[r2SCAN+rVV10 on rescaled r2SCAN geometries] nickel monoaluminide in Pm3̄m, No. 221, argon trapped by the nickel vacancy (remark: not checked against measurements; the small cell strains the interstitial, raising its energy): base-10 logarithm of the number of vacancies per host atom needed to bind half of the argon atoms at 100 °C = -59.4, base-10 logarithm of the number of vacancies per host atom needed to bind half of the argon atoms at 400 °C = -32.8, base-10 logarithm of the number of vacancies per host atom needed to bind half of the argon atoms at 800 °C = -20.5
[r2SCAN + T-matrix and Boltzmann transport] 3C-carborundum, Taᵢ center, charge state +3, free-carrier scattering neglected (remark: this method missed its lab check on dopants that give free carriers; the defect's scattering is probably a little low; may not be converged in the phonon mesh): lattice thermal conductivity at 300 K for a defect concentration of 1 × 10¹⁷ cm⁻³ = 498 W/m·K, κ_lat(300 K) at a defect concentration of 1×10¹⁸ cm⁻³ = 457 W/m·K, lattice thermal conductivity at 300 K for a defect concentration of 1 × 10¹⁹ cm⁻³ = 308 W/m·K, lattice thermal conductivity κL (300 K, 1e20 defects/cm³) = 114 W/m·K
[transition-state theory on optB88-vdW//r2SCAN+rVV10] amorphous SiO2 with 4.1 OH per nm², reaction O-H* + Hf(OtBu)4 → O-Hf(OtBu)3* + tBuOH (Hf(OtBu)4 = tetrakis(tert-butoxo)hafnium) at a full inhibitor layer of trimethoxy(propyl)silane (bound by Si(nPr)(OMe)3 + H* → SiC5H13O2* + CH4O; 2.8 per nm²), less one molecule per cell,, 1.45 nm² cell, gas at 10 Pa (remark: not checked against measurements; one patch of a glass that a learned potential made; the slab has a lower form; with estimated vibrations): log10 of the reverse rate constant in s⁻¹ at 250 °C = 11.0, base-10 logarithm of the reactive sticking coefficient, 250 °C = -15.5
[HSE06 on r2SCAN geometries] amorphous In-Ga-Zn oxide (In:Ga:Zn = 2:1:2), In atom (bonded to 6 O; to 5 O without the defect; 4.00 Å from the defect) at interstitial H (charge -1; as H on metal; nearest metals Zn at 1.6 Å, Ga at 1.8 Å, In at 3.0 Å, Zn at 3.5 Å and In at 3.5 Å) (remark: such values missed their lab check, which had only other elements; a learned potential made the glass; usually not the lowest form at this charge; includes a lasting rearrangement of the glass; the sign means little, as η is near 1): QCC C_Q for In-115 = 251 MHz